Crystal	System	Functional	Si-Cl distance at the transition state (a bond that the reaction forms) [Å]	Si-H distance at the transition state (a bond that the reaction forms) [Å]	Chlorine–hydrogen separation in the transition state for the bond that breaks [Å]	TS bond distance of the Si–Si bond cleaved in the reaction [Å]	Lower bound on the imaginary frequency of the transition state [1/cm]
Si(111):H (1 H per top Si)	etch step (*Si)SiH2Cl + HCl(g) → *SiH + SiH2Cl2(g) (HCl breaking the last Si-Si back bond), 1.15 nm² cell	r2SCAN+rVV10	2.66	1.76	1.78	2.59	661